PW91 gives VSnS4 [C2/m] (remark: doubtful: it includes the strain energy of another functional's geometry) an enthalpy of formation of -0.50 eV per atom.
DFT-LDA predicts that an AlMoB MAB phase(001) slab (d<sub>slab</sub> = 7.7 Å) has a work function of 4.62 eV.
DFT (PBE) predicts that a (10-10) thin film of CuScSi (thickness ≈ 11 Å, indices referred to the ordered cell) has a work function of 2.81 eV.
MACE-MPA-0 (machine-learned potential) predicts that ordered Hf<sub>2</sub>TiSi<sub>0.5</sub>Ge<sub>0.5</sub>O<sub>8</sub> [Pmmm] has an average volume per atom of 11.2 Å³/atom.
DFT (PBEsol) predicts that an ordered Ga<sub>0.75</sub>Al<sub>0.25</sub>Sb(010) slab [Cm] (d<sub>slab</sub> = 10.8 Å) has an electron affinity χ of 4.15 eV.
DFT (PBE) gives Si2CGe [P3m1] an enthalpy of formation of 0.40 eV per atom.
r2SCAN+D3(BJ) gives an isolated sheet of HgPbTe<sub>2</sub> [R3m] (2 monolayers) an average electron effective mass of 0.07 m_0.
DFT (PBE) predicts that ordered Cs<sub>0.5</sub>Li<sub>1.5</sub>S [P-3m1] has an average electron effective mass of 0.44 m_0.